Computed values

DFT-r2SCAN gives Ca2Pd3ZnGa4 (P-4m2, No. 115) an electronic density of states at the Fermi level N(E_F) of 0.46 per eV per atom. DFT-r2SCAN gives La5Ni2Bi (I4/mcm) an electronic density of states at the Fermi level N(E_F) of 0.89 per eV per atom. DFT-r2SCAN gives Ag4Al3 (C2/m, No. 12) an electronic density of states at the Fermi level N(E_F) of 0.28 per eV per atom. DFT-r2SCAN gives ZnSn2 (Fm-3m, No. 225) an electronic density of states at the Fermi level N(E_F) of 0.31 per eV per atom. r²SCAN+U predicts that Fe5V14O32 (P1, No. 1) has an electronic density of states at the Fermi level N(E_F) of 0.13 per eV per atom. DFT-r2SCAN predicts that RbNaN4 (I4_1/amd, No. 141) has an electronic density of states at the Fermi level N(E_F) of 0.34 per eV per atom. DFT-r2SCAN predicts that NdFe2Si2 (I4/mmm) has an electronic density of states at the Fermi level N(E_F) of 0.28 per eV per atom. DFT-r2SCAN predicts that V2Rh3Ir3 (Pm, No. 6) has an electronic density of states at the Fermi level N(E_F) of 0.44 per eV per atom. DFT-r2SCAN gives MgCo2Ga3 (Cmcm, No. 63) an electronic density of states at the Fermi level N(E_F) of 0.51 per eV per atom. DFT-r2SCAN gives Y2Co3Ge (P6_3/mmc, No. 194) an electronic density of states at the Fermi level N(E_F) of 0.47 per eV per atom. DFT-r2SCAN gives La2PdAu3Sn4 (P-4m2, No. 115) an electronic density of states at the Fermi level N(E_F) of 0.43 per eV per atom. DFT-r2SCAN gives BaMgAl2Si (Imm2) an electronic density of states at the Fermi level N(E_F) of 0.23 per eV per atom. DFT-r2SCAN gives Sc4PdCu3 (P4/mmm, No. 123) an electronic density of states at the Fermi level N(E_F) of 0.68 per eV per atom. r²SCAN+rVV10 gives Ag2BiTe3 (Cmcm) an electronic density of states at the Fermi level N(E_F) of 0.52 per eV per atom. DFT-r2SCAN gives Sr2NiZn3 (Pmm2, No. 25) an electronic density of states at the Fermi level N(E_F) of 0.56 per eV per atom. DFT-r2SCAN gives ScTi3 (Pmm2, No. 25) an electronic density of states at the Fermi level N(E_F) of 0.70 per eV per atom. DFT-r2SCAN gives Au5GeSb4 (I4/mmm) an electronic density of states at the Fermi level N(E_F) of 0.46 per eV per atom. DFT-r2SCAN predicts that CsPb(CO3)2 (C2/c, No. 15) has an electronic density of states at the Fermi level N(E_F) of 0.24 per eV per atom. DFT-r2SCAN predicts that PdAu2Ge4 (P2/m, No. 10) has an electronic density of states at the Fermi level N(E_F) of 0.35 per eV per atom. DFT-r2SCAN predicts that Ag3Au8Zn2 (Cmmm) has an electronic density of states at the Fermi level N(E_F) of 0.23 per eV per atom. DFT-r2SCAN predicts that Y3Ir2PdIn2Sn (Amm2, No. 38) has an electronic density of states at the Fermi level N(E_F) of 0.70 per eV per atom. DFT-r2SCAN gives NiRhB (C2/m) an electronic density of states at the Fermi level N(E_F) of 0.58 per eV per atom. r²SCAN+rVV10 predicts that Ce2TeSe3 (Pma2, No. 28) has an electronic density of states at the Fermi level N(E_F) of 0.074 per eV per atom. DFT-r2SCAN predicts that Mg4AuBi (P4/mmm) has an electronic density of states at the Fermi level N(E_F) of 0.32 per eV per atom.